DFT results

| Crystal | Case | Theory | Remark | Result |
|---|---|---|---|---|
| F/NH-terminated β-Si3N4(0001) (6.0 F/nm², 6.0 NH/nm²) after adsorption of 2.7 HF/nm² | reaction HF(g) → HF(surface, split or whole), 1.50 nm² cell | RPBE//r2SCAN+rVV10 | not checked against measurements; a rebuilt layer, which a real surface needn't reach | coverage-averaged reaction energy, 0 → this coverage -0.62 eV; mean energy change of the reaction on going from 1.3 nm⁻² to this coverage -0.57 eV |
| amorphous In-Ga oxide (In:Ga = 1:5) | O atom (neighbours Ga at 1.84 Å (which has 4 O), Ga at 1.86 Å (4 O), In at 2.39 Å (4 O); 4.26 Å from the defect) at an O vacancy holding one H (charge 0; as H on metal; the missing O was bonded to 3 Ga; nearest metals Ga at 1.8 Å, Ga at 1.8 Å, Ga at 2.4 Å, Ga at 3.4 Å and Ga at 3.5 Å) | LAK on r2SCAN geometries | a learned potential made the glass; this form is never the stable one in HSE06 | Ns↑ − Ns↓ in the atom's PAW sphere 0.010 electrons; p component of the local spin magnetization in the PAW sphere 0.051 electrons |
| reaction Ru(cod)(CO)3(g) + 2 chd(g) → Ru(s) + 10/3 C6H6(g) + 3 CO(g) + 4 H2(g) | chd: 1,3-cyclohexadiene, cod: 1,5-cyclooctadiene | optB88-vdW//rev-vdW-DF2 | this method missed its lab check, putting depositions too far uphill | electronic energy of reaction 2.28 eV; Gibbs free energy of reaction at 200 °C and 1 bar partial pressure of each gas -3.43 eV; Gibbs free energy of reaction at 300 °C and 1 bar partial pressure of each gas -4.41 eV; Gibbs free energy of reaction at 400 °C and 1 bar partial pressure of each gas -5.38 eV |
| WAlB MAB phase | - | r2SCAN with spin–orbit coupling | not checked against measurements | a-axis ρ₀λ figure of merit in the constant-mean-free-path approximation 15.8 ×10⁻¹⁶ Ω m²; resistivity–mean free path product for transport along b, constant-λ approximation 60.0 ×10⁻¹⁶ Ω m²; ρλ along the c axis at constant λ 27.0 ×10⁻¹⁶ Ω m²; ρλ averaged over directions at constant λ 25.7 ×10⁻¹⁶ Ω m² |